Simulation summary

La4Ni4As2SbP (space group Imm2) by optB86b-vdW (remark: doubtful: it includes the strain energy of another functional's geometry) -> ΔHf -1.1 eV/atom
TiPdCu2 (space group Pmmn) by SCAN (remark: doubtful: it includes the strain energy of another functional's geometry) -> ΔHf -0.4 eV/atom
CsRbNa2S2 (space group P4mm) by MS2 -> ΔHf -1.2 eV/atom
Zr3SnO8 (space group P-43m) by r2SCAN -> ΔHf -3.2 eV/atom